DFT results

Compound	Space group	Case	Theory	Remark	Result
breakdown of AlH(CH₃)Cl already adsorbed on Al/Ni-terminated NiAl(110) into AlHCl* and CH₃*	-	-	harmonic transition-state theory on rev-vdW-DF2	this method missed its lab check on barriers	log10 of the forward rate constant in s⁻¹ at 200 °C 4.2; log10 of the forward rate constant in s⁻¹ at 300 °C 5.6; log10 of the forward rate constant in s⁻¹ at 400 °C 6.5; log10 of the backward rate constant in site⁻¹ s⁻¹ at 300 °C and unit coverages 11.7; log10 of the reaction probability per incident gas molecule at 300 °C 0.0
clean (110) surface of tungsten	-	reaction Si2Cl6 → Si2Cl5* + Cl*, 1.13 nm² supercell	r2SCAN+rVV10	this method missed its lab check on barriers; a lower, reacted state exists	activation barrier from the adsorbed state 0.16 eV
SiO2 on Si(001)	-	Si atom (bonded to 1 F at 1.59 Å, 1 O at 1.62 Å and 2 Si at 2.32 to 2.33 Å; bonded to the added F; 1.3 Å into the Si from the interface) at a Si dangling bond (backed by two Si and one O) with added F (charge 0; 0.7 Å into the Si from the interface) in a stack	r2SCAN ΔSCF on HSE06 geometries	atoms' shifts narrowly missed their lab check; one small model of the interface; the frozen core made Si's shifts 12% too large in test molecules	Si 2p core-level shift relative to the mean binding energy inside defect-free Si 1.85 eV
tetragonal perovskite BaTiO₃	-	Ga substitutional on Ti (GaTi)	DFT-HSE06	the perfect host is probably unstable at 0 K; not checked against measurements	maximum stable charge state, q_max 1 e; minimum stable charge state -1 e
decomposition of adsorbed CCHCHCHCCHCHC to adsorbed CHCHCHC and adsorbed CCHCHC on Rh(111) with 3.0 preadsorbed I atoms per nm²	-	surface cell area 1.01 nm²	RPBE//rev-vdW-DF2	-	activation energy (E_a) relative to the adsorbed reactant state 0.92 eV; reverse activation barrier from the separately adsorbed products 1.30 eV; E_TS(covered) − E_TS(clean), both relative to the gas phase 0.82 eV
cleavage of fluorine from surface-bound SiFI, with SiI and F both staying adsorbed, on tetragonal MoSi₂(112) terminated by silicon	-	-	harmonic transition-state theory on optB88-vdW//rev-vdW-DF2	the same calculation in rev-vdW-DF2 missed its lab check on barriers; the surface itself rearranges; no saddle was found on the path	log10 of the forward rate constant in s⁻¹ at 200 °C 5.1; log10 of the forward rate constant in s⁻¹ at 300 °C 6.6; log10 of the forward rate constant in s⁻¹ at 400 °C 7.7; log10 of the backward rate constant in site⁻¹ s⁻¹ at 300 °C and unit coverages 4.4
an extra Mo atom in hydrogenated amorphous carbon (a-C:H) with 36% H	-	charge +2, Fermi level at mid-gap, mean over cells' lowest sites	DD-PBE0 on r2SCAN geometries	not checked against measurements; the glass is a bond-switching model; charge or spin leaves the guest in some cells	solution energy (atomic Mo reference) 0.48 eV
wurtzite GaN	-	complex of a B substitutional on Ga and a N vacancy defect (BGa–VN), charge +3, atom: B with 3 N at 1.52 to 1.53 Å, part of the defect	r2SCAN ΔSCF	such values missed their lab check, which had only other elements	B 1s core-level binding energy shift relative to substitutional B on the Ga site in charge state 0 0.92 eV; initial-state B 1s binding-energy shift with respect to the B_Ga defect with charge 0 0.88 eV; core-hole screening contribution to the B 1s binding-energy shift with respect to substitutional B_Ga with charge 0 0.04 eV
oxygen vacancy in amorphous indium–gallium–zinc oxide (In:Ga:Zn atomic ratio 2:1:1)	-	independent structural model 7 with 171 atoms	DD-PBE0 + transition-state theory with r2SCAN prefactors	a learned potential made the glass; not checked against measurements; corrected for the glass's own relaxation	log10 D (cm²/s) at 100 °C, E_F at the CBM, with trapping in charge state 0 -20.5; log10 D (cm²/s) at 200 °C, E_F at the CBM, with trapping in charge state 0 -16.3; log10 D (cm²/s) at 300 °C, E_F at the CBM, with trapping in charge state 0 -13.6; log10 D (cm²/s) at 400 °C, E_F at the CBM, with trapping in charge state 0 -11.8
Zn(C₂H₅)(1,1,1,5,5,5-hexafluoro-2,4-pentanedionate) on the Ru(0001) surface	-	hfac: hexafluoroacetylacetonate	rev-vdW-DF2	this method missed its lab check on binding energies	G_ads (harmonic), 10 Pa, 200 °C -1.43 eV; G_ads (harmonic), 10 Pa, 300 °C -1.11 eV; G_ads (harmonic), 10 Pa, 400 °C -0.79 eV
InGaZnO₄	P2/m	indium–oxygen divacancy (VIn–VO), Ga and Zn ordered in rows, charge 0, spin 1/2, on the In site with 6 O at a mean 2.19 Å and the O site with 3 In and 1 Zn at a mean 2.12 Å, about Cs symmetry, nucleus: Ga with 5 O at 1.86 to 2.22 Å, 4.61 Å from the atom with the most spin, mean of 2 alike	PBEsol on HSE06 geometries	the isotropic part lacks core polarization	isotropic hyperfine parameter a(⁶⁹Ga) -10.3 MHz; anisotropic part (A∥ − a_iso)/2 of the ⁶⁹Ga hyperfine interaction 0.49 MHz
SiCl₄ adsorbed on hydroxylated α-Al₂O₃(11̄02), with 4.1 terminal OH and 4.1 bridging OH per nm²	-	coverage 0.82 per nm², reacted: split into SiCl3 (on O) and Cl (on Al), 1 Si-Cl bond opened	ωB97M-V//r2SCAN+rVV10	not checked against measurements; other products may be lower	adsorption energy with surface reaction, referenced to the gas-phase molecule (exothermic negative) -1.89 eV
C at the Ru(0001)/N-terminated wurtzite AlN(0001̄) coincidence interface	-	lowest-energy site, one solute atom per 0.76 nm², 4:3 surface unit cell match, twist angle 30°, AlN strain 0.5% and 0.5%	DFT-r2SCAN	an idealized interface, with no sites tried inside the AlN	distance between the carbon solute and its closest nitrogen neighbor 1.40 Å; Bader charge of the C solute -0.18 e; V_Voronoi of the C solute 8.7 Å^3
transition state of the gas-phase protolysis Ru(EtCp)(dmpd) + HCl → Ru(dmpd)Cl + EtCpH	-	singlet path; EtCpH: 1-ethylcyclopentadiene, dmpd: 2,4-dimethylpentadienyl	ωB97X-D3(BJ)	-	r(Ru–C) for the bond being broken 2.17 Å; order of the breaking ruthenium-carbon bond from Mayer analysis 1.88; r(H–Cl) for the bond being broken 2.16 Å; order of the breaking hydrogen-chlorine bond from Mayer analysis 0.16; r(Ru–Cl) for the bond being formed 3.40 Å; Ru–Cl Mayer bond order (forming bond) 0.16
dissociation step *cyclo[C(CH₂CH₃)(SiH₃)CHCHCHCH] → *C5H4Et + *SiH₃ on RuSi(110) (CsCl prototype, Ru/Si-terminated)	-	-	rev-vdW-DF2	it probably has a faster way to split	d(C–Si) at the transition state for the bond being cleaved 2.87 Å; imaginary frequency of the transition state (magnitude, rigid slab) 164 cm⁻¹; net Bader charge of the adsorbate at the transition state 0.14 e; zero-point energy correction to the forward activation energy -0.08 eV
gaseous HfCl4(thf)	-	name: tetrachloro(tetrahydrofuran)hafnium	ωB97M-V//ωB97X-D3(BJ)	not checked against measurements	ionisation energy (vertical) 10.82 eV; IP_ad 9.66 eV; vertical EA 0.21 eV; electron affinity (adiabatic) 0.64 eV; vertical detachment energy of the anion 1.45 eV